Simulation summary

orthorhombic Cu4 Li1 Ni7 [Pmm2] | r²SCAN | formation energy per atom: 0.03 eV/atom
orthorhombic Co1 Y3(001) surface [Pnma], d<sub>slab</sub> = 6.2 Å | HSE06 | computed electronic band gap: 0.00 eV [observed: bulk Co1 Y3 (Pnma): band gap 0 eV (a metal, no gap)]
CsCl-type NiAl, substitutional Nb on the Ni site, 1/16 substitution | SOGGA (remark: doubtful) | substitution energy E<sub>sub</sub>: 2.46 eV
Sc2InF7 [Cmmm], neutral F interstitial, 30-atom cell, from the pure elements | GGA-PBEsol | E<sub>f</sub>: -1.83 eV
tetragonal Au1 Sr2 [I4/mcm], neutral N interstitial, 24-atom simulation cell | r²SCAN | near-Fermi-level density of states (DOS, window half-width ≈ 0.4 eV): 0.627 states/eV per atom
tetragonal Al1 Ga4 Pd1 [I4/mcm], neutral Ga-on-Pd antisite defect, 24-site supercell, all Δμ = 0 relative to the elemental phases | LDA (remark: doubtful: it includes the strain energy of another functional's geometry) | E<sub>f</sub>: 2.46 eV
tetragonal Al2 As3 Ga4 P3 [P-4m2], substitutional Si on the Ga site (site 1 of 2), 1/16 substitution | LDA (remark: doubtful: it includes the strain energy of another functional's geometry) | substitution energy E<sub>sub</sub>: 1.29 eV
orthorhombic Li1 Na3 Po4 S4 Se4 [C222] | AM05 (remark: doubtful: it includes the strain energy of another functional's geometry) | E<sub>mix</sub> (ref. NaPoSeS and LiPoSeS, both I-4m2): 2.406 meV/atom
cubic Cr1 Ga2 Ir1(110) surface [Fm-3m], d<sub>slab</sub> = 4.3 Å | HSE06 | computed electronic band gap: 0.00 eV
triclinic Cd4 Hg1 Te6 Zn1 [P1] | PET-OMAD-S (machine-learned potential) | formation energy per atom: -0.34 eV/atom
KSrRhH6 [F-43m], (110) surface, 5.4 Å film | GGA-PBEsol | ionization potential (IP): 4.81 eV
orthorhombic As1 Sc5 Si2 [Fmmm], neutral vacant As site, 32-atom simulation cell | GGA-PBEsol (remark: doubtful: it relaxed to a cell whose proportions differ from the given one's by over 8%) | near-Fermi-level density of states (DOS, window half-width ≈ 0.4 eV): 1.238 states/eV per atom
rhombohedral Se1 Si1 Y2(11-20) surface [R-3m], d<sub>slab</sub> = 6.1 Å | r²SCAN | specific surface energy: 1.43 J/m²
trigonal Ca1 Ni3 Sr1(11-20) surface [P3m1], d<sub>slab</sub> = 4.0 Å | GGA-PBEsol | specific surface energy: 1.08 J/m²
tetragonal Ag1 Cu1 Sc1 Y1 [P4mm], substitutional Pd on the Cu site, 1/8 substitution | GGA-PBEsol | near-Fermi-level density of states (DOS, window half-width ≈ 0.4 eV): 0.826 states/eV per atom
monoclinic Cd1 Mg2 Te3(010) surface [Cc], d<sub>slab</sub> = 13.7 Å | GGA-PBEsol | computed minimum direct band gap: 2.013 eV
tetragonal P1 Ru2 Si1 Sr1 [I4mm], substitutional Co on the Ru site, 1/10 substitution | PET-OMat-S (machine-learned potential) | substitution energy E<sub>sub</sub>: 0.32 eV
trigonal K<sub>2</sub>SiH<sub>6</sub> | HSE06 | unit cell dimension a: 5.358 Å | c: 4.563 Å | density ρ: 1.644 g/cc | average nearest-neighbor distance: 1.851 Å | shortest interatomic distance: 1.608 Å
monoclinic Rb2 Se5 Si2(100) surface [C2/c], d<sub>slab</sub> = 7.9 Å | HSE06 (remark: doubtful: it includes the strain energy of another functional's geometry) | specific surface energy: 0.09 J/m²
tetragonal Hg1 Mg1 Se4 Zn2 [I-42m], substitutional Bi on the Se site, 1/16 substitution | r2SCAN+D3(BJ)-ATM (remark: doubtful: it includes the strain energy of another functional's geometry) | substitution energy E<sub>sub</sub>: 2.78 eV
cubic W1 Zn6 [Fm-3m], substitutional Mo on the W site, 1/4 substitution | HISS | near-Fermi-level density of states (DOS, window half-width ≈ 0.4 eV): 0.387 states/eV per atom
tetragonal B1 Cu1 O2(110) surface [I-42d], d<sub>slab</sub> = 9.1 Å | LDA (remark: doubtful: it includes the strain energy of another functional's geometry) | specific surface energy: 0.94 J/m²
cubic F6 Sn1 Sr1 [Fm-3m], substitutional In on the Sn site, 1/4 substitution | HSE06 | computed largest E<sub>g</sub> near the Fermi energy: 7.263 eV | computed occupied-unoccupied gap: 0.000 eV | total magnetization of the cell: 1 μ_B | largest local magnetic moment (spin contribution): 0.163 μ_B
Ga-III(110) surface [I4/mmm], d<sub>slab</sub> = 9.9 Å | PBEsol+D3 | work function Φ: 4.43 eV [observed: Ga (phase not stated): work function 4.2 eV (polycrystal or average over low-index faces)]
trigonal ordered Sn<sub>0.25</sub>Ge<sub>0.6875</sub>Si<sub>0.0625</sub> [P3m1], substitutional Bi on the Sn site (site 3 of 4), 1/12 substitution | r²SCAN | unit cell dimension a: 4.159 Å | c: 27.59 Å | mean distance between the dopant and its 4 nearest neighbours: 2.739 Å | atomic volume change ΔΩ/Ω<sub>0</sub>: 0.896 %
tetragonal Bi2 Ca2 S1 Sr2(100) surface [I4/mmm], d<sub>slab</sub> = 7.8 Å | WC (remark: doubtful: it includes the strain energy of another functional's geometry) | specific surface energy: 0.76 J/m²
monoclinic ordered WS<sub>1.5</sub>Te<sub>0.5</sub> [C2/m], two-dimensional (2D) nanosheet, layer number N = 1 | LDA (remark: doubtful) | effective mass of electrons: 0.49 m₀
β′-Mg<sub>9</sub>Si<sub>5</sub>, substitutional Ni on the Mg site (11-fold site), 1/18 substitution | HSE06 | substitution energy E<sub>sub</sub>: 1.01 eV
La2Au3Cu [Pmm2], Ni substituting for Au (next to 3 Au), 1 in 12 | r2SCAN+rVV10 | substitution energy E<sub>sub</sub>: 1.09 eV
tetragonal Ir1 Nb1 [P4/mmm], substitutional Mo on the Nb site, 1/16 substitution | r2SCAN+SOC | near-Fermi-level density of states (DOS, window half-width ≈ 0.4 eV): 0.762 states/eV per atom
RuAl2 [I4/mmm] | TM | computed occupied-unoccupied gap: 0.000 eV
rhombohedral Co3 Ni1(11-20) surface [R-3m], d<sub>slab</sub> = 3.7 Å | vdW-DF-C09 (remark: doubtful: it includes the strain energy of another functional's geometry) | specific surface energy: 3.30 J/m²